First-principles data

crystal, symmetry, functional, calculated minimum direct band gap [eV]
trigonal Cu₂GaAlO₄, P3̄m1, DFT-r2SCAN, 2.62